DFT results

Crystal; System; Theory; Remark; 0 K thermochemical limit for the reaction [eV]
polar dissociation of an isolated RuO2(OH) molecule to RuO(OH)⁺ and O⁻ by electron impact; -; CCSD(T)//ωB97X-D3(BJ); "not checked against measurements; some of this molecule's thresholds have a large triples correction"; 11.83
dissociative electron attachment to gas-phase OAc yielding O⁻ and CH3CO; parent molecule: the neutral radical of the acetato ligand; CCSD(T)//ωB97X-D3(BJ); not checked against measurements; 2.91
the gas-phase dissociative electron attachment e⁻ + CoCl2(NH2) → CoCl2 + NH2⁻; -; B2GP-PLYP-D3(BJ)//ωB97X-D3(BJ); "not checked against measurements; an electronic state is unsure"; 0.36
AsO2 + H⁺ + 2e⁻ channel in the electron ionization of gas-phase AsO2H; -; B2GP-PLYP-D3(BJ)//ωB97X-D3(BJ); not checked against measurements; 15.97
the gas-phase dissociative ionization e⁻ + Ir(CO) → Ir + CO⁺ + 2 e⁻; -; PBE0-D3(BJ)//ωB97X-D3(BJ); not checked against measurements; 16.80
the gas-phase dissociative electron attachment e⁻ + GaF2(NH2) → GaF2 + NH2⁻; -; B2GP-PLYP-D3(BJ)//ωB97X-D3(BJ); not checked against measurements; 3.07
gas-phase negative ion formation via e⁻ + Si(O)HBr → Si(O)H⁻ + Br; -; B2GP-PLYP-D3(BJ)//ωB97X-D3(BJ); not checked against measurements; 1.81
polar dissociation of an isolated WH5 molecule to WH4⁺ and H⁻ by electron impact; -; B2GP-PLYP-D3(BJ)//ωB97X-D3(BJ); not checked against measurements; 10.66